Computed values

When the gas-phase dissociative electron attachment e⁻ + SiH3(dmp) → SiH2(dmp) + H⁻ (dmp: 3-dimethylaminopropyl) is calculated with PBE0-D3(BJ)//ωB97X-D3(BJ) (remark: not checked against measurements), the thermochemical threshold E_th(0 K) is 3.03 eV.
When the gas-phase dissociative ionization e⁻ + MoCpCl → MoCp⁺ + Cl + 2 e⁻ is calculated with PBE0-D3(BJ)//ωB97X-D3(BJ) (remark: not checked against measurements), the thermochemical threshold E_th(0 K) is 11.07 eV.
When the reaction SF2Cl(g) + e⁻ → SF2⁺(g) + Cl⁻(g) + e⁻ is calculated with PBE0-D3(BJ)//ωB97X-D3(BJ) (remark: not checked against measurements), the thermochemical threshold E_th(0 K) is 7.71 eV.
We ran CCSD(T)//ωB97X-D3(BJ) on the dissociative attachment process e + MnO2F → O + MnOF⁻ in the gas phase (remark: not checked against measurements; some of this molecule's thresholds have a large triples correction; a ground state's spin is unsure; spin-contaminated) and found that its thermochemical threshold E_th(0 K) is 1.75 eV.
We ran r2SCAN-D4//ωB97X-D3(BJ) on the gas-phase dissociative ionization e⁻ + Sb(iPr)Cl2 → SbCl2⁺ + iPr + 2 e⁻ (remark: not checked against measurements) and found that its thermochemical threshold E_th(0 K) is 10.36 eV.
When the reaction GeF3(OH)(g) + e⁻ → GeF3(g) + OH⁻(g) is calculated with ωB97M-V//ωB97X-D3(BJ) (remark: not checked against measurements), the thermochemical threshold E_th(0 K) is 2.63 eV.
When the reaction MoHCl4(g) + e⁻ → MoCl4⁺(g) + H⁻(g) + e⁻ is calculated with B2GP-PLYP-D3(BJ)//ωB97X-D3(BJ) (remark: not checked against measurements), the thermochemical threshold E_th(0 K) is 9.39 eV.
We ran PBE0-D3(BJ)//ωB97X-D3(BJ) on the appearance of O⁺ from gaseous TeO2(OH)2 under electron impact (co-products: TeO(OH)2 + 2 e⁻) (remark: not checked against measurements) and found that its thermochemical threshold E_th(0 K) is 15.86 eV.
We ran r2SCAN-D4//ωB97X-D3(BJ) on the gas-phase ion-pair formation e⁻ + Mo(O)Me → MoMe⁺ + O⁻ + e⁻ (remark: not checked against measurements) and found that its thermochemical threshold E_th(0 K) is 12.15 eV.
When the gas-phase ion-pair formation e⁻ + WO2Et2 → WO2Et⁻ (rearranged) + C2H5⁺ + e⁻ is calculated with r2SCAN-D4//ωB97X-D3(BJ) (remark: not checked against measurements), the thermochemical threshold E_th(0 K) is 8.42 eV.
We ran B2GP-PLYP-D3(BJ)//ωB97X-D3(BJ) on the gas-phase dissociative electron attachment e⁻ + SH(OEt) → SH + OEt⁻ (remark: not checked against measurements) and found that its thermochemical threshold E_th(0 K) is 0.87 eV.
When the gas-phase dissociative ionization e⁻ + Ga(tBu)3 → Ga(tBu)2⁺ + tBu + 2 e⁻ is calculated with ωB97M-V//ωB97X-D3(BJ) (remark: not checked against measurements), the thermochemical threshold E_th(0 K) is 8.12 eV.